DFT-PBEsol gives a P-for-Se substitution (P_Se) (site 1 of 2) in monoclinic Tl2Hg3Se4 (C2/c) (1 in 16) a substitution energy of 1.47 eV. DFT-r2SCAN gives a B-for-C substitution (B_C) in hexagonal Hf2TlC (P6_3/mmc) (1 in 8) a substitution energy of 1.11 eV.